Simulation summary

gaseous bis(trimethylsilyl)selenium (Se(SiMe3)2), Se atom (bonded to 2 Si), gas phase, single molecule / r2SCAN+rVV10 / bond length Se-Si: 2.29 Å